[PBEsol on HSE06 geometries] cubic magnesium oxide MgO (space group Fm-3m, #225), oxygen-site vacancy paired with nitrogen incorporated on the oxygen sublattice (V_O–N_O), charge +2, spin 1/2, about C2 symmetry, nucleus: Mg with 5 O at 2.08 to 2.13 Å and 1 N at 2.22 Å, 2.22 Å from the atom with the most spin, mean of 2 alike (remark: the sign means little, as η is near 1): quadrupole coupling eQVzz/h of ²⁵Mg = 1.38 MHz
[r²SCAN on HSE06 geometries] cubic C (space group Fd-3m, #227), tin substitutional paired with a magnesium substitutional (Sn_C–Mg_C), charge -1, spin 1/2, about C1 symmetry, nucleus: Mg with 9 C at 1.82 to 2.07 Å and 1 Sn at 2.30 Å, part of the defect, 1.82 Å from the atom with the most spin (remark: the sign means little, as η is near 1): quadrupole coupling eQVzz/h of ²⁵Mg = -11.1 MHz
[DD-PBE0 on HSE06 geometries] rutile (TiO2), magnesium incorporated on the titanium sublattice paired with fluorine incorporated on the oxygen sublattice (Mg_Ti–F_O), charge 0, spin 1/2, about C1 symmetry, nucleus: Mg with 1 F at 2.01 Å and 5 O at 2.02 to 2.06 Å, part of the defect, 2.06 Å from the atom with the most spin (remark: this charge is never the stable one): quadrupole coupling eQVzz/h of ²⁵Mg = 4.26 MHz, net spin on the atom (in its Voronoi cell) = -0.003 electrons
[HSE06] baddeleyite-type HfO2, scandium incorporated on the hafnium sublattice paired with magnesium incorporated on the hafnium sublattice (Sc_Hf–Mg_Hf), charge 0, spin 1/2, about C1 symmetry, nucleus: Mg with 7 O at 2.00 to 2.44 Å, part of the defect, 2.44 Å from the atom with the most spin (remark: the sign means little, as η is near 1): quadrupole coupling eQVzz/h of ²⁵Mg = 3.83 MHz, field-gradient asymmetry η = 1
[HSE06] theta-Al2O3 (space group C2/m, #12), magnesium incorporated on the aluminum sublattice paired with gallium incorporated on the aluminum sublattice (Mg_Al–Ga_Al), charge 0, spin 1/2, on the Al site with 4 O at a mean 1.77 Å and the Al site with 6 O at a mean 1.93 Å, about C1 symmetry, nucleus: Mg with 6 O at 1.96 to 2.13 Å, part of the defect, 2.13 Å from the atom with the most spin (remark: HSE06, which gave the structure, may spread the hole too far): quadrupole coupling eQVzz/h of ²⁵Mg = 8.57 MHz, field-gradient asymmetry η = 0.37, net spin on the atom (in its Voronoi cell) = -0.004 electrons, net s spin on the atom (in its PAW sphere) = -0.001 electrons, net p spin on the atom (in its PAW sphere) = -0.001 electrons
[HSE06] c-BN, nitrogen-site vacancy paired with magnesium incorporated on the boron sublattice (V_N–Mg_B), charge -1, spin 1/2, about Cs symmetry, nucleus: Mg with 3 N at 1.93 to 1.95 Å, part of the defect, 2.28 Å from the atom with the most spin: quadrupole coupling eQVzz/h of ²⁵Mg = -12.5 MHz, field-gradient asymmetry η = 0.80, net spin on the atom (in its Voronoi cell) = 0.083 electrons, net p spin on the atom (in its PAW sphere) = 0.016 electrons, net d spin on the atom (in its PAW sphere) = 0.015 electrons
[DD-PBE0 on HSE06 geometries] 4H-SiC (space group P63mc), Mg on Si's site next to Sc on Si's site, 4H polytype, charge 0, spin 3/2, on the hexagonal site of Si and the quasi-cubic site of Si, about Cs symmetry, nucleus: Mg with 4 C at 2.08 to 2.12 Å, part of the defect, 2.08 Å from the atom with the most spin (remark: the ground state is unsure): quadrupole coupling eQVzz/h of ²⁵Mg = -4.19 MHz, net spin on the atom (in its Voronoi cell) = 0.128 electrons